Simulation summary

| compound | space group | system | functional | result |
|---|---|---|---|---|
| PdNiCuAl | I-4m2 | - | TPSS | density of states within about 0.2 eV of the Fermi level 0.279 states/eV per atom; mean Fermi velocity 8.228 10⁵ m/s |
| AgAl7 | No. 65 | in the unit cell of CuAl7 | r2SCAN | density of states within about 0.2 eV of the Fermi level 0.306 states/eV per atom |
| Mo2PdSi3 | Amm2 | on the lattice of Mo2GeSi3 | PBEsol | density of states within about 0.2 eV of the Fermi level 0.781 states/eV per atom |
| HgScAu2Si2 | No. 187 | - | WC | density of states within about 0.2 eV of the Fermi level 0.313 states/eV per atom |
| SrAg2Zn | No. 166 | - | rev-vdW-DF2 | density of states within about 0.2 eV of the Fermi level 0.422 states/eV per atom; mean Fermi velocity 8.068 10⁵ m/s |
| ordered InP0.2Sb0.8 | No. 160 | - | PBEsol | density of states within about 0.2 eV of the Fermi level 0.047 states/eV per atom; shear modulus (Hill average) 21.34 GPa; Young's modulus (Hill average) 55.42 GPa; elastic constant C11 77.36 GPa; elastic constant C12 31.96 GPa; elastic constant C13 26.97 GPa |
| NbWAl | No. 74 | - | r²SCAN+rVV10 | density of states within about 0.2 eV of the Fermi level 0.613 states/eV per atom |
| ordered PtSi0.25Ge0.75 | No. 25 | - | r2SCAN | density of states within about 0.2 eV of the Fermi level 0.765 states/eV per atom |
| FeAlGe | No. 129 | - | PBEsol | density of states within about 0.2 eV of the Fermi level 0.642 states/eV per atom; shear modulus (Hill average) 78.16 GPa; Young's modulus (Hill average) 198.3 GPa; elastic constant C11 255.1 GPa; elastic constant C12 53.45 GPa; elastic constant C13 97.58 GPa |
| BaCuAs2 | No. 63 | - | HSE12 | density of states within about 0.2 eV of the Fermi level 0.198 states/eV per atom |
| Nb3Mo3RuCu | No. 25 | - | r2SCAN | density of states within about 0.2 eV of the Fermi level 0.790 states/eV per atom |
| CrAg5 | No. 65 | - | AM05 | density of states within about 0.2 eV of the Fermi level 0.358 states/eV per atom; spin polarisation near the Fermi level -10.80 %; largest spin moment on one atom 3.800 μB |
| Ba2P | Fm-3m | - | LDA | density of states within about 0.2 eV of the Fermi level 0.888 states/eV per atom; mean Fermi velocity 3.198 10⁵ m/s; shear modulus (Hill average) 8.91 GPa; Young's modulus (Hill average) 24.64 GPa; elastic constant C11 61.96 GPa; elastic constant C12 21.69 GPa |
| NiSn | P213 | - | r²SCAN+SOC | density of states within about 0.2 eV of the Fermi level 0.397 states/eV per atom |
| Ca2Sb | No. 129 | in the unit cell of Y2Sb | HSE06 | density of states within about 0.2 eV of the Fermi level 0.821 states/eV per atom |
| MgZr3N | No. 221 | in the unit cell of MgTi3N | PBEsol | density of states within about 0.2 eV of the Fermi level 0.357 states/eV per atom; Drude plasma energy (mean over directions) 4.516 eV; resistivity times mean free path, ρλ (mean over directions) 13.74 10⁻¹⁶ Ω m² |
| Y2ZnIn | No. 123 | - | vdW-DF-cx | density of states within about 0.2 eV of the Fermi level 0.708 states/eV per atom; mean Fermi velocity 3.150 10⁵ m/s; shear modulus (Hill average) 35.25 GPa; Young's modulus (Hill average) 89.46 GPa; elastic constant C11 89.12 GPa; elastic constant C12 50.09 GPa |
| Sc4P3Se | No. 221 | in the unit cell of Sc4As3Se | HSE12s | density of states within about 0.2 eV of the Fermi level 0.187 states/eV per atom |
| VRuCo2 | No. 123 | - | r2SCAN | density of states within about 0.2 eV of the Fermi level 0.892 states/eV per atom; mean Fermi velocity 3.458 10⁵ m/s |
| A15 niobium-germanium | - | - | MS2 | density of states within about 0.2 eV of the Fermi level 1.398 states/eV per atom |
| Cu2HfP2 | P-3m1 | - | BEEF-vdW | density of states within about 0.2 eV of the Fermi level 0.121 states/eV per atom |
| Ti2InS | No. 160 | - | r²SCAN+rVV10 | density of states within about 0.2 eV of the Fermi level 0.801 states/eV per atom; mean Fermi velocity 2.604 10⁵ m/s |
| Sr4ZnIn | No. 123 | under uniaxial strain of -1.2% in the [001] direction | r2SCAN | density of states within about 0.2 eV of the Fermi level 0.751 states/eV per atom; energy relative to the unstrained cell 0.407 meV/atom; uniaxial stress, positive in tension -0.322 GPa |
| PtAlSi | No. 129 | in the unit cell of PtGaSi | TASK | density of states within about 0.2 eV of the Fermi level 0.285 states/eV per atom |
| Hf2NbPt | No. 225 | - | rMS-RPBEl | density of states within about 0.2 eV of the Fermi level 1.068 states/eV per atom; mean Fermi velocity 2.891 10⁵ m/s |
| ZrNiCu4 | No. 216 | - | r2SCAN | density of states within about 0.2 eV of the Fermi level 0.409 states/eV per atom |
| ZrMoN | No. 129 | - | HSE06 | density of states within about 0.2 eV of the Fermi level 0.312 states/eV per atom; shear modulus (Hill average) 155.0 GPa; Young's modulus (Hill average) 390.1 GPa; elastic constant C11 509.5 GPa; elastic constant C12 145.3 GPa; elastic constant C13 162.3 GPa |
| YPdAg4 | No. 160 | - | HSE06 | density of states within about 0.2 eV of the Fermi level 0.479 states/eV per atom |
| TiSiTaC3 | No. 44 | - | HSEsol | density of states within about 0.2 eV of the Fermi level 0.192 states/eV per atom |
| MgFe2SiP | No. 107 | - | r2SCAN | density of states within about 0.2 eV of the Fermi level 0.714 states/eV per atom |
| Sc2HfTe4 | Cmmm | - | r2SCAN | density of states within about 0.2 eV of the Fermi level 0.596 states/eV per atom |
| BaMgPd2 | No. 166 | - | LDA | density of states within about 0.2 eV of the Fermi level 0.412 states/eV per atom; mean Fermi velocity 5.280 10⁵ m/s |